Calculations on Pd2Ir3Ni2 (space group R3m) with SevenNet-0 (machine-learned potential) yield a C44 of 48.91 GPa, a ν_H of 0.381, a longitudinal wave speed c_L in a polycrystal of 4.590 km s⁻¹, a transverse elastic wave velocity in the polycrystal of 2.010 km s⁻¹ and a Debye temperature (elastic) of 281.9 K.
With MACE-MPA-0 (machine-learned potential), we obtain for tetragonal sodium lanthanum zirconium oxide NaLaZr2O6 (space group P4/mmm, tetragonal) a C44 of 46.95 GPa, a ν_H of 0.317, a longitudinal wave speed c_L in a polycrystal of 7.130 km s⁻¹, a transverse elastic wave velocity in the polycrystal of 3.690 km s⁻¹ and a Debye temperature (elastic) of 505.8 K.
Calculations on rhombohedral Mg2Zn3SSe4 (space group R3m, rhombohedral) with MACE-MPA-0 (machine-learned potential) yield a C44 of 18.24 GPa, a ν_H of 0.321, a longitudinal wave speed c_L in a polycrystal of 4.524 km s⁻¹, a transverse elastic wave velocity in the polycrystal of 2.324 km s⁻¹ and a Debye temperature (elastic) of 267.3 K.
With SevenNet-0 (machine-learned potential), we obtain for rhombohedral intermetallic Zr3TaMo8 (space group R3m, rhombohedral) a C44 of 27.02 GPa, a ν_H of 0.429, a longitudinal wave speed c_L in a polycrystal of 5.062 km s⁻¹, a transverse elastic wave velocity in the polycrystal of 1.787 km s⁻¹ and a Debye temperature (elastic) of 229.9 K.